Simulation summary

PdIrCo₆ (#25) by GGA-PBE => computed bandgap energy 0.00 eV